Computed values

When In5Ga3N8 (C222) is calculated with PET-OMat-S (machine-learned potential), the ΔEf is 0.2 eV atom⁻¹. When AgSn5Sb4 (I4/mmm) is calculated with PET-OMat-S (machine-learned potential), the ΔEf is 0.0 eV atom⁻¹. We ran PET-OMat-S+D3(BJ) (machine-learned potential) on LiTaRhTl (F-43m) and found that its ΔEf is -0.2 eV atom⁻¹. We ran PBEsol on Ba6Cr3O14 (P3) and found that its ΔEf is -2.5 eV atom⁻¹. When MgSnO2 (I4mm) is calculated with LDA, the ΔEf is -2.1 eV atom⁻¹. We ran MACE-MPA-0 (machine-learned potential) on VPd7 (Fm-3m) and found that its ΔEf is -0.1 eV atom⁻¹. When AlB4As5 (Imm2) is calculated with SCAN (remark: doubtful: it includes the strain energy of another functional's geometry), the ΔEf is -0.1 eV atom⁻¹. We ran PBEsol on Li2GaMnSe4 (P2/m) (spins ferromagnetic) and found that its ΔEf is -0.7 eV atom⁻¹. When CaSiS3 (Pm-3m) is calculated with RPA@r2SCAN, the ΔEf is -0.9 eV atom⁻¹. When Nb2Co3Si (P63/mmc) is calculated with optB88-vdW (remark: doubtful: it includes the strain energy of another functional's geometry), the ΔEf is -0.4 eV atom⁻¹. When Ba5BiAsO2 (Cm) is calculated with SevenNet-0+D3(BJ) (machine-learned potential), the ΔEf is -1.7 eV atom⁻¹. We ran LDA on Cs2AuIrCl6 (Fm-3m) (remark: doubtful: it includes the strain energy of another functional's geometry) and found that its ΔEf is -1.3 eV atom⁻¹. When WSbS5 (C2/c) is calculated with AM05 (remark: doubtful: it includes the strain energy of another functional's geometry), the ΔEf is -0.1 eV atom⁻¹. We ran PET-OMat-S (machine-learned potential) on PdNiAuIn (Pmmm) and found that its ΔEf is -0.3 eV atom⁻¹. When Li5RhO4 (C2/m) is calculated with LDA, the ΔEf is -1.9 eV atom⁻¹. When Zr6RuTeSe (P-6) is calculated with vdW-DF-cx (remark: doubtful: it includes the strain energy of another functional's geometry), the ΔEf is -0.7 eV atom⁻¹.